Computed values

1. an O vacancy near the interface of amorphous Al2O3 on monolayer MoS2, 3.7 Å into the amorphous Al2O3 from interface 1, at a site bonded to 3 Al: HSE06+D3(BJ) (remark: one site in one model; this method missed its lab check) Fermi contact coupling of 27Al at the atom carrying the most spin, charge state +1 471.6 MHz